Computed values

| Formula | System | Theory | Remark | Defect segregation energy with respect to bulk RhAl (negative = bound) [eV] |
|---|---|---|---|---|
| diffusion of the interstitial H along the Σ3 (111)[1-10] symmetric tilt grain boundary in CsCl-type RhAl | - | r2SCAN | not checked against measurements | -0.94 |
| diffusion of the Al self-interstitial along the coincidence interface of RhAl(110) with O-terminated α-quartz SiO2(0001) | matched at 10:6 surface cells, rotated by 0°, SiO2 strained by 0.9% and -1.1% | r2SCAN | this method missed its lab check; an idealized interface | -10.39 |